Formula & Symmetry & Theory & Bulk modulus K [GPa] \\
\hline
Be8 O7 Se1 & P3m1, #156 & PBEsol & 179 \\
Zr6C & P-31m & PBEsol & 107 \\
B1 Cu1 Hg2 S4 & I4̄, #82 & PET-OMat-S (machine-learned potential) & 70 \\
K2 Li2 O4 Pt1 & C2/m, #12 & PBEsol & 78 \\
Au1 Ga1 S2 & P4₂/m, #84 & MACE-MPA-0 (machine-learned potential) & 8 \\
Al1 Bi1 O2 S1 & P4mm, #99 & LDA & 119 \\
Al8 As3 N5 & I4̄m2, #119 & PBEsol & 123 \\
Al4 Cu2 Ir1 & Cmmm, #65 & PET-OMAD-S (machine-learned potential) & 134 \\
Cu1 Pt2 Zn1 & P4/mmm, #123 & HSE06 & 191 \\
F6 S1 Sr1 & C2, #5 & PET-MAD-S 1.6+D3(BJ) (machine-learned potential) & 29 \\
VWCN & Pm & PBEsol & 371 \\
As1 Br2 Ca4 P1 & P2/m, #10 & PBEsol & 36 \\
CsRbH2 & R3m & MACE-MPA-0 (machine-learned potential) & 15 \\
Hf1 Li4 S4 & I4̄2m, #121 & optB88-vdW & 26 \\
Bi4As2SeS3 & Cm & SevenNet-l3i5 (machine-learned potential) & 18 \\
Al2 Pt4 Y1 Zr1 & P6̄m2, #187 & PET-OMat-S (machine-learned potential) & 145 \\
Ca1 Cl1 I1 & C2/m, #12 & rVV10 & 18 \\
Pb1 Rb2 Se4 Sn1 Sr1 & Cm, #8 & PET-MAD-S 1.6 (machine-learned potential) & 20 \\
Cu4 In1 La3 O8 & R3̄m, #166 & PET-OMAD-S (machine-learned potential) & 142 \\
ordered NaBeAs₀.₅P₀.₅ & C2/m, #12 & PBEsol & 50 \\
Ga2 S1 Se2 Te1 Zn1 & P1, #1 & PBEsol & 41 \\
ordered Sn₀.₄Si₀.₂Ge₀.₄ & Imm2, #44 & SevenNet-l3i5 (machine-learned potential) & 60 \\
Pd1 Si3 Sr1 & I4mm, #107 & HSE06 & 94 \\
Br2 Cl4 Cs2 Ge1 & I4/mmm, #139 & PBEsol & 11 \\